{"compound": "Mg15Sc", "space_group": "P-6m2", "method": "DFT-LDA", "density of states within about 0.4 eV of the Fermi energy [states/eV per atom]": 0.509}
{"compound": "Ba4SrGaAl5", "space_group": "P-6m2", "system": "neutral Al vacancy (6-fold site), 33-atom cell, from the pure elements", "method": "PET-OMat-S (machine-learned potential)", "formation energy [eV]": 1.48}